Calculated properties

[r2SCAN meta-GGA] α-Al2O3, Zn-H pair (Zn_Al–H_i), charge state 0: average net Bader charge of 2 aluminum atoms at a distance of 2.6 Å from the defect centre = 2.52 e, Bader charge of one O atom 2.6 Å from the defect center = -1.68 e, Bader charge of one Al atom 2.7 Å from the defect center = 2.52 e, Bader charge of one O atom 2.8 Å from the defect center = -1.58 e, Bader charge of one O atom 3.0 Å from the defect center = -1.68 e, Bader charge of one Al atom 3.0 Å from the defect center = 2.52 e